First-principles data

formula; case; method; remark; result
vitreous SnO2; reaction Sn-O + CH3OH → Sn-OCH3 + H-O of one molecule with one Sn-O bond, at one 1.93 Å bond picked for a low transition state, with the attacked Sn bonded to 5 O, and the leaving O to 2 Sn at an angle of 141° to the bond, in the product; r2SCAN+rVV10; "a learned potential made the glass; other bonds change too; the attacked bond doesn't fully break"; "partial charge of the attacked tin from Bader analysis 2.56 e; QTAIM charge of the leaving O atom -1.31 e; Bader effective charge of the O atom originating from the molecule -1.21 e; Bader charge on the transferred H atom 0.65 e"
Ta-terminated (0001) face of θ-TaN; ordered monolayer of the thiol C18H38S (R-SH → RS* + ½ H2, R = octadecyl), 5.38 molecules per nm², 2 per cell; rev-vdW-DF2; "this kind of calculation missed its lab check; such tilts were far too large"; mean tilt angle θ of the tails relative to the surface normal 26 deg
the reaction Co(CO)3(NO)* → Co(CO)3* + NO* on Si-terminated CoSi2(111) precovered with 8.1 Cl per nm²; 1.12 nm² cell; optB88-vdW//rev-vdW-DF2; "the same calculation in rev-vdW-DF2 missed its lab check on clean surfaces' barriers; the surface itself rearranges; the clean surface's value is doubtful; only an estimate, as no saddle converged"; coverage-induced shift of the transition-state energy from its clean-surface value, both relative to the gas phase 2.01 eV
single Cu atom on free-standing monolayer 1H-WSe2 with a single W vacancy; -; HSE06+rVV10 on r2SCAN+rVV10 geometries; "not checked against measurements; assumes that the spin changes freely; leaving the opening costs more"; "Ea for penetration of the sheet from above, from the landing site 0.04 eV; energy barrier for penetration through the sheet from below, measured from the landing site 0.04 eV"